Computed values

Task: estimate the r2SCAN+rVV10 result for Mg2MnI6 in P-31m.
Answer: magnetic moment per atom 0.56 μB/atom

Q: What does HSE06 give for a Cd4FeOSe4(100) slab in I-4 (9.1 Å thick film)?
A: The magnetic moment per atom is 0.40 μB/atom.

Task: estimate the PBEsol result for a RuCoCu2Al5(010) slab in Imm2 (6.2 Å thick film).
Answer: magnetic moment per atom 0.04 μB/atom

Task: estimate the PBEsol result for a NaDySe2(11-20) slab in R-3m (4.1 Å thick film).
Answer: magnetic moment per atom 1.25 μB/atom

Task: estimate the r2SCAN result for the (110) surface of FeCoNi3 in I4mm (3.5 Å film).
Answer: magnetic moment per atom 1.50 μB/atom

Q: What does r2SCAN+D3(BJ) give for the (11-20) surface of SrRhF6 in R-3m (7.2 Å film)?
A: The magnetic moment per atom is 0.12 μB/atom.

Task: estimate the TASK result for Ca2VO4 in Pbam.
Answer: magnetic moment per atom 0.14 μB/atom

Q: What does r2SCAN give for a (10-10)-oriented film of HfRhAs (slab thickness of about 11 Å, indexed in the ordered cell, Hf atoms nearest the surface replaced with Cr)?
A: The magnetic moment per atom is 0.38 μB/atom.

Q: What does HISS give for a Na3ErCl6(010) slab in P21/c (3.6 Å thick film)?
A: The magnetic moment per atom is 0.30 μB/atom.

Q: What does PBEsol give for a KLiMnCl6(11-20) slab in P312 (6.2 Å thick film)?
A: The magnetic moment per atom is 0.33 μB/atom.

Task: estimate the rVV10+SOC result for FeCuO in P4/nmm (remark: not the ground state).
Answer: magnetic moment per atom 1.13 μB/atom

Q: What does PBEsol+SOC give for a BaIrNiCu(11-20) slab in R3m (4.2 Å thick film)?
A: The magnetic moment per atom is 0.13 μB/atom.

Task: estimate the HSE12s result for a MnRh6Al5(010) slab in Cmmm (18.9 Å thick film).
Answer: magnetic moment per atom 0.42 μB/atom

Task: estimate the PBEsol result for WCoPt2 in Cmcm.
Answer: magnetic moment per atom 0.10 μB/atom

Task: estimate the PBEsol result for Fe5Pt4Ni in Pmmm.
Answer: magnetic moment per atom 1.61 μB/atom

Q: What does r2SCAN+rVV10 give for a NiTi2O5(001) slab in Cmcm (14.8 Å thick film)?
A: The magnetic moment per atom is 0.25 μB/atom.

Task: estimate the PBEsol result for MgSm2IrO6 in P21/c (remark: doubtful).
Answer: magnetic moment per atom 0.90 μB/atom

Task: estimate the optPBE-vdW result for VTaGe in P-62m.
Answer: magnetic moment per atom 0.36 μB/atom

Task: estimate the LDA result for FeOs2RuAl8 in Pm.
Answer: magnetic moment per atom 0.03 μB/atom

Task: estimate the r2SCAN+D3(BJ)-ATM result for a BaVRuO6(11-20) slab in P312 (10.2 Å thick film) (remark: not the ground state).
Answer: magnetic moment per atom 0.11 μB/atom

Q: What does HISS give for Pu2RuOsB8 in Amm2 (remark: not the ground state)?
A: The magnetic moment per atom is 0.83 μB/atom.

Q: What does r2SCAN give for Co2BiO6 in P-31m?
A: The magnetic moment per atom is 0.15 μB/atom.

Task: estimate the HSE06 result for a (100)-oriented film of potassium manganese fluoride (KMnF3) (thickness ~9 Å, Cl replacing the outermost F atoms).
Answer: magnetic moment per atom 1.00 μB/atom

Q: What does r2SCAN give for VCrMnGe in F-43m (remark: doubtful)?
A: The magnetic moment per atom is 0.50 μB/atom.

Task: estimate the PBEsol result for a (100)-oriented film of RhNi3 (~8 Å thick ({0001} of the parent hexagonal lattice), outermost Ni replaced by Co).
Answer: magnetic moment per atom 1.18 μB/atom

Task: estimate the BEEF-vdW result for a MoMn2Ga(110) slab in Fm-3m (8.2 Å thick film) (remark: doubtful).
Answer: magnetic moment per atom 1.30 μB/atom

Q: What does LDA give for a (001)-oriented film of Pt5Ni4 (approximately 8 Å thick, {210} in cubic notation, with copper replacing the outermost nickel)?
A: The magnetic moment per atom is 0.23 μB/atom.

Task: estimate the PBEsol result for a RuCo2CuAl4(100) slab in I4/mmm (3.9 Å thick film).
Answer: magnetic moment per atom 0.14 μB/atom

Task: estimate the PBEsol result for a MnIr2Ni6(100) slab in P-1 (8.6 Å thick film) (remark: not the ground state).
Answer: magnetic moment per atom 0.75 μB/atom

Q: What does r2SCAN give for a La2CoRhO6(11-20) slab in R-3 (5.6 Å thick film)?
A: The magnetic moment per atom is 0.20 μB/atom.

Q: What does r2SCAN give for MnPtSe4 in C2/m (remark: not the ground state)?
A: The magnetic moment per atom is 0.51 μB/atom.

Q: What does r2SCAN give for a UIrSn(10-10) slab in P-62m (6.3 Å thick film)?
A: The magnetic moment per atom is 0.79 μB/atom.